Calculated properties

tetragonal BaPbTeSe in P4/mmm, no. 123; HSE; calculated electronic band gap 1.44 eV
CsPa2Cl8 in P-1; r²SCAN+rVV10; conduction-band effective mass 13.00 m_0